Task: estimate the r2SCAN+rVV10 result for AlMe3 adsorbed on bare Ni(100) (coverage 1.04 per nm², reacted: split into AlCH3 (on Ni) and 2 × CH3 (on Ni), 2 Al-C bonds opened) (remark: this method missed its lab check; counts from the monomer, though the vapour can be largely dimers; other products may be lower).
Answer: reactive adsorption energy relative to the gas-phase molecule (negative = exothermic) -2.63 eV

Task: estimate the rev-vdW-DF2//r2SCAN+rVV10 result for CF₂ on 1 ML H-capped Si(111) (one H atop each top Si) (coverage 0.87 per nm², reacted: CHF2 (with H from the surface, on Si)) (remark: not checked against measurements; other products may be lower).
Answer: reactive adsorption energy relative to the gas-phase molecule (negative = exothermic) -2.62 eV

Q: What does ωB97M-V//r2SCAN+rVV10 give for SiH4 adsorbed on dried amorphous SiO2, with strained, exposed Si and 1.4 free OH per nm² (coverage 0.69 per nm², reacted: split into SiH3 (on O) and H (on Si), 1 Si-H bond opened) (remark: the same calculation in r2SCAN+rVV10 missed its lab check; one small patch, and a learned potential made the glass; the surface is metastable, as it has a lower form; other products may be lower)?
A: The reactive adsorption energy relative to the gas-phase molecule (negative = exothermic) is -1.52 eV.

Q: What does ωB97M-V//r2SCAN+rVV10 give for CF₂ adsorbate on dimerized Si₀.₅Ge₀.₅(100), 2×1 reconstruction, every dimer atom carrying exactly one H (coverage 0.82 per nm², reacted: its C on 1 Ge and 1 Si, inserted into a surface bond, and in the surface 1 Ge-Si bond opened) (remark: not checked against measurements; one random arrangement of the alloy; other products may be lower)?
A: The reactive adsorption energy relative to the gas-phase molecule (negative = exothermic) is -2.19 eV.

Task: estimate the RPBE-D3//r2SCAN+rVV10 result for acetic acid adsorbed on hydroxylated wurtzite ZnO(10-10), with 3.0 terminal OH, 3.0 bridging OH and 3.0 H2O per nm² (coverage 0.75 per nm², reacted: split into C2H3O2 (on Zn) and H (on O), 1 O-H bond opened) (remark: not checked against measurements; other products may be lower).
Answer: reactive adsorption energy relative to the gas-phase molecule (negative = exothermic) -0.84 eV

Task: estimate the rev-vdW-DF2//r2SCAN+rVV10 result for hexafluoroacetylacetone (enol) adsorbed on hydroxylated α-Al2O3(0001), with 15.3 bridging OH per nm² (coverage 0.73 per nm², reacted: split into C5HO2F6 (unbound) and H (on O), 1 O-H bond opened) (remark: not checked against measurements; other products may be lower).
Answer: reactive adsorption energy relative to the gas-phase molecule (negative = exothermic) -1.11 eV

Q: What does rev-vdW-DF2//r2SCAN+rVV10 give for Hf(NEtMe)4 adsorbed on β-Si3N4(0001) with 6.0 OH and 6.0 NH per nm² (coverage 0.67 per nm², reacted: HfC12H33N4 (with H from the surface, on O)) (remark: not checked against measurements; the surface is metastable, as it has a lower form; other products may be lower)?
A: The reactive adsorption energy relative to the gas-phase molecule (negative = exothermic) is -1.74 eV.

Task: estimate the r2SCAN+rVV10 result for SiMe2(NMe2)2 adsorbed on bare Mo(110) (coverage 0.89 per nm², reacted: split into SiC5H15N2 (on Mo) and CH3 (on Mo), 1 Si-C bond opened) (remark: this method missed its lab check; other products may be lower).
Answer: reactive adsorption energy relative to the gas-phase molecule (negative = exothermic) -2.21 eV

Task: estimate the RPBE-D3//r2SCAN+rVV10 result for F₂ adsorbed on hydroxylated hexagonal La₂O₃(0001) with 10.0 OH per nm² (coverage 0.83 per nm², reacted: split into 2 × F (on La), 1 F-F bond opened) (remark: not checked against measurements; one of several forms of this termination; the surface is metastable, as it has a lower form).
Answer: reactive adsorption energy relative to the gas-phase molecule (negative = exothermic) -5.16 eV

Task: estimate the RPBE-D3//r2SCAN+rVV10 result for XeF2 adsorbed on chlorinated rutile TiO2(110), with 2.6 terminal Cl and 2.6 bridging Cl per nm² (coverage 0.87 per nm², reacted: split into Xe (unbound) and 2 × F (on Ti), 2 Xe-F bonds opened) (remark: not checked against measurements; depends on the slab's thickness; other products may be lower).
Answer: reactive adsorption energy relative to the gas-phase molecule (negative = exothermic) -3.34 eV

Task: estimate the vdW-DF2 result for XeF₂(ads) on clean Ir(111) (coverage 0.98 per nm², reacted: split into Xe (on Ir) and 2 × F (on Ir), 2 Xe-F bonds opened) (remark: the same calculation in r2SCAN+rVV10 missed its lab check).
Answer: reactive adsorption energy relative to the gas-phase molecule (negative = exothermic) -3.70 eV

Q: What does r2SCAN+rVV10 give for SiH4 adsorbed on bare monoclinic HfO2(001) (coverage 0.95 per nm², reacted: split into SiH3 (on Hf and O) and H (on Hf), 1 Si-H bond opened) (remark: not checked against measurements; the surface is metastable, as it has a lower form; other products may be lower)?
A: The reactive adsorption energy relative to the gas-phase molecule (negative = exothermic) is -1.99 eV.

Q: What does HSE06-D3//r2SCAN+rVV10 give for adsorbed WCl₅ on a bare monoclinic ZrO₂ (-111) surface (coverage 0.75 per nm², reacted: split into WCl4 (on O and Zr) and Cl (on Zr), 1 W-Cl bond opened) (remark: not checked against measurements; other products may be lower)?
A: The reactive adsorption energy relative to the gas-phase molecule (negative = exothermic) is -4.28 eV.

Task: estimate the vdW-DF2 result for SiMe3Cl adsorbed on bare β-Mo2N(001) (coverage 0.69 per nm², reacted: split into SiC3H9 (on Mo) and Cl (on Mo), 1 Si-Cl bond opened) (remark: the same calculation in r2SCAN+rVV10 missed its lab check; the surface is metastable, as it has a lower form; other products may be lower).
Answer: reactive adsorption energy relative to the gas-phase molecule (negative = exothermic) -1.27 eV

Task: estimate the vdW-DF2 result for SiH4 adsorbed on bare cubic TaN(100), distorted (coverage 0.65 per nm², reacted: split into SiH2 (on N and Ta) and 2 × H (on Ta), 2 Si-H bonds opened) (remark: the same calculation in r2SCAN+rVV10 missed its lab check; the clean slab has a lower form in this method; the thin slab distorts; the surface is metastable, as it has a lower form; other products may be lower).
Answer: reactive adsorption energy relative to the gas-phase molecule (negative = exothermic) -0.81 eV

Task: estimate the r2SCAN+rVV10 result for clean p(2×2) Ge(100) with tilted (buckled) surface dimers and adsorbed SiI₄ (coverage 0.78 per nm², reacted: split into SiI2 (on Ge) and 2 × I (on Ge), 2 I-Si bonds opened) (remark: this method missed its lab check; other products may be lower).
Answer: reactive adsorption energy relative to the gas-phase molecule (negative = exothermic) -2.93 eV

Q: What does rev-vdW-DF2 give for AlHMe2 adsorbed on bare Co(0001) (coverage 1.19 per nm², reacted: split into AlCH3 (on Co), H (on Co) and CH3 (on Co), 1 Al-H and 1 Al-C bonds opened) (remark: the same calculation in r2SCAN+rVV10 missed its lab check; counts from the monomer, though the vapour can be largely dimers)?
A: The reactive adsorption energy relative to the gas-phase molecule (negative = exothermic) is -2.70 eV.

Task: estimate the rev-vdW-DF2 result for SiMeCl3 adsorbed on bare Rh(111) (coverage 1.01 per nm², reacted: split into SiCH3Cl2 (on Rh) and Cl (on Rh), 1 Si-Cl bond opened) (remark: the same calculation in r2SCAN+rVV10 missed its lab check; other products may be lower).
Answer: reactive adsorption energy relative to the gas-phase molecule (negative = exothermic) -2.31 eV

Q: What does rev-vdW-DF2//r2SCAN+rVV10 give for acetic acid adsorbed on GaN(0001), with NH2 on three in four of the top Ga atoms and NH3 on the rest (coverage 0.95 per nm², reacted: split into C2H3O2 (unbound) and H (on N), 1 O-H bond opened) (remark: not checked against measurements; the slab has an unscreened polarization field; other products may be lower)?
A: The reactive adsorption energy relative to the gas-phase molecule (negative = exothermic) is -0.70 eV.

Q: What does vdW-DF2 give for SiH₄ on pristine TiN(111) with an outermost Ti layer (coverage 1.08 per nm², reacted: split into SiH2 (on Ti) and 2 × H (on Ti), 2 Si-H bonds opened) (remark: the same calculation in r2SCAN+rVV10 missed its lab check; the program warned about an electronic state; may include a change of the slab's magnetic state)?
A: The reactive adsorption energy relative to the gas-phase molecule (negative = exothermic) is -3.84 eV.

Q: What does vdW-DF2 give for SiH3(NiPr2) adsorbed on bare W(110) (coverage 0.88 per nm², reacted: split into SiC6H16N (on W) and H (on W), 1 C-H bond opened) (remark: the same calculation in r2SCAN+rVV10 missed its lab check; other products may be lower)?
A: The reactive adsorption energy relative to the gas-phase molecule (negative = exothermic) is -1.79 eV.

Q: What does rev-vdW-DF2//r2SCAN+rVV10 give for HfCp(NMe2)3 adsorbed on bare AlN(10-10) (coverage 0.59 per nm², reacted: split into HfC9H17N2 (on Al and N) and C2H6N (on Al), 1 Hf-N bond opened) (remark: not checked against measurements; other products may be lower)?
A: The reactive adsorption energy relative to the gas-phase molecule (negative = exothermic) is -4.51 eV.

Task: estimate the r2SCAN+rVV10 result for TaCl₅ adsorbed on the clean β-Ga₂O₃(010) surface (coverage 0.73 per nm², reacted: split into TaCl4 (on Ga and O) and Cl (on Ga), 1 Ta-Cl bond opened) (remark: not checked against measurements; the surface is metastable, as it has a lower form; other products may be lower).
Answer: reactive adsorption energy relative to the gas-phase molecule (negative = exothermic) -5.18 eV

Task: estimate the RPBE result for H₂O₂(ads) on clean Cu(111) (coverage 1.14 per nm², reacted: split into 2 × OH (on Cu), 1 O-O bond opened) (remark: the same calculation in r2SCAN+rVV10 missed its lab check; other products may be lower).
Answer: reactive adsorption energy relative to the gas-phase molecule (negative = exothermic) -2.79 eV